DFT results

[r²SCAN] MnFe₄Ga (P1̄, no. 2): lowest antisite pair formation energy = -0.02 eV
[r2SCAN+rVV10] CoSn-type PtTl(0001): electron work function = 3.86 eV
[the study of doping limits (r2SCAN+rVV10, against HSE06's band edges)] GaAlSbAs (R3m): n-type Fermi-level pinning position below the conduction band edge = -1.04 eV, p-type doping limit above the VBM = -0.71 eV
[r²SCAN] Ba₂CuTa₃O₁₀ (P4/mmm, no. 123): shear modulus = 30 GPa, Young's modulus = 84 GPa
[r2SCAN+rVV10] LiAg7Hg3Sn4TcTe8Se8 (P1): V/N = 29.9 Å³/atom
[r2SCAN+U+rVV10] MnSc₂O₄ (Fd3̄m, no. 227): heat of formation = -3.38 eV/atom
[r²SCAN] Zn₃Te₂Se (Cc, no. 9): clamped-ion permittivity ε_∞ computed with the r2SCAN functional = 7.43
[r²SCAN] LiCrSiO₄(010) (Pnma, no. 62): IP = 5.43 eV